DFT results

crystal  case  theory  remark  EB(W 4f7/2) (EF = 0, calibrated to one experimental line) [eV]  W 4f7/2 chemical shift referenced to the substrate's own W 4f7/2 line [eV]
uncovered (110) face of tungsten  surface W atom (bonded to 10 W, and to C of the adsorbate; level with the adsorbate-free surface's top heavy atom; one of 3 alike) beside reacted CF2 (split into CF (on W) and F (on W)), θ = 0.88 nm⁻²  RPBE ΔSCF on r²SCAN+rVV10 geometries  its lab check passed, but had no case like this; other products may be lower  31.18  -0.21